DFT results

TaO₂F (tantalum dioxyfluoride) (Imma) was studied in r2SCAN meta-GGA, where its bulk modulus equals 187 GPa. Experiment gives TaO2F (Pm-3m) a bulk modulus of 36 GPa.
Ca2Au3Zn4In (P-4m2) was studied in r2SCAN meta-GGA, where its resistivity times mean free path along worst axis equals 26.1 ×10⁻¹⁶ Ω m².